First-principles data

At the r²SCAN+rVV10 level, triclinic AgFr2PS4 (#2) shows an electric field gradient Vzz at Ag of 10.2 ×10²¹ V/m², an electric field gradient asymmetry η at the silver nucleus of 0.51, an electric field gradient Vzz at P of -1.01 ×10²¹ V/m² and an electric field gradient asymmetry η at the phosphorus nucleus of 0.78. According to r²SCAN+U+rVV10, orthorhombic MoMnTeO6 (#18) has an electric field gradient Vzz at Mn of -1.75 ×10²¹ V/m², an electric field gradient asymmetry η at the manganese nucleus of 0.03, a modulus of the manganese nuclear quadrupole coupling e²Qq/h of 14.0 MHz, a highest ν_NQR(Mn) of 4.20 MHz, an electric field gradient Vzz at Mo of -8.90 ×10²¹ V/m² and an electric field gradient asymmetry η at the molybdenum nucleus of 0.70. At the DFT (r2SCAN) level, orthorhombic KTa3O12Te2 (#57) shows an electric field gradient Vzz at K of 0.98 ×10²¹ V/m², an electric field gradient asymmetry η at the potassium nucleus of 0.99, a modulus of the potassium nuclear quadrupole coupling e²Qq/h of 1.43 MHz, a highest ν_NQR(K) of 0.822 MHz, an electric field gradient Vzz at Te of -45.6 ×10²¹ V/m² and an electric field gradient asymmetry η at the tellurium nucleus of 0.10. According to DFT (r2SCAN), monoclinic Y-Mg-Ag compound Y8MgAg2 (#12) has an electric field gradient Vzz at Mg of 0.14 ×10²¹ V/m², an electric field gradient asymmetry η at the magnesium nucleus of 0.52, a modulus of the magnesium nuclear quadrupole coupling e²Qq/h of 0.675 MHz, a highest ν_NQR(Mg) of 0.193 MHz, an electric field gradient Vzz at Ag of -9.51 ×10²¹ V/m² and an electric field gradient asymmetry η at the silver nucleus of 0.33. At the DFT (r2SCAN) level, tetragonal Ta-Nb-Rh compound TaNb2Rh3 (#123) shows an electric field gradient Vzz at Nb of -1.57 ×10²¹ V/m², an electric field gradient asymmetry η at the niobium nucleus of 0.00, a modulus of the niobium nuclear quadrupole coupling e²Qq/h of 12.1 MHz and a highest ν_NQR(Nb) of 2.02 MHz. At the DFT (r2SCAN) level, Ti4InC2 (R-3m) shows an electric field gradient Vzz at In of -24.7 ×10²¹ V/m², an electric field gradient asymmetry η at the indium nucleus of 0.00, a modulus of the indium nuclear quadrupole coupling e²Qq/h of 460 MHz, a highest ν_NQR(In) of 76.7 MHz, an electric field gradient Vzz at C of 0.19 ×10²¹ V/m² and an electric field gradient asymmetry η at the carbon nucleus of 0.00. According to r²SCAN+U+rVV10, monoclinic cesium thallium copper chloride (Cs2TlCu2Cl6) (#12) has an electric field gradient Vzz at Cu of 8.43 ×10²¹ V/m², an electric field gradient asymmetry η at the copper nucleus of 0.19, a modulus of the copper nuclear quadrupole coupling e²Qq/h of 44.9 MHz and a highest ν_NQR(Cu) of 22.6 MHz. According to r²SCAN+rVV10, orthorhombic rubidium thallium mercury selenide (RbTlHg2Se4) (#23) has an electric field gradient Vzz at Se of -35.7 ×10²¹ V/m² and an electric field gradient asymmetry η at the selenium nucleus of 0.44. At the DFT (r2SCAN) level, ZrCo (Pnma) shows an electric field gradient Vzz at Zr of 5.47 ×10²¹ V/m², an electric field gradient asymmetry η at the zirconium nucleus of 0.02, a modulus of the zirconium nuclear quadrupole coupling e²Qq/h of 23.3 MHz, a highest ν_NQR(Zr) of 6.99 MHz, an electric field gradient Vzz at Co of -3.54 ×10²¹ V/m² and an electric field gradient asymmetry η at the cobalt nucleus of 0.55. According to DFT (r2SCAN), hexagonal Mg-Ag-Al compound Mg2AgAl3 (#194) has an electric field gradient Vzz at Al of 0.48 ×10²¹ V/m², an electric field gradient asymmetry η at the aluminum nucleus of 0.78, a modulus of the aluminum nuclear quadrupole coupling e²Qq/h of 1.70 MHz and a highest ν_NQR(Al) of 0.466 MHz. According to r²SCAN+rVV10, Cs5LiAs2 (P63/mmc) has an electric field gradient Vzz at Li of -0.44 ×10²¹ V/m², an electric field gradient asymmetry η at the lithium nucleus of 0.00, a modulus of the lithium nuclear quadrupole coupling e²Qq/h of 0.426 MHz, a highest ν_NQR(Li) of 0.213 MHz, an electric field gradient Vzz at As of -0.78 ×10²¹ V/m² and an electric field gradient asymmetry η at the arsenic nucleus of 0.00. According to DFT (r2SCAN), monoclinic barium platinum tin arsenide (Ba2Pt6SnAs) (#12) has an electric field gradient Vzz at As of -3.67 ×10²¹ V/m², an electric field gradient asymmetry η at the arsenic nucleus of 0.58, a modulus of the arsenic nuclear quadrupole coupling e²Qq/h of 27.6 MHz and a highest ν_NQR(As) of 14.5 MHz.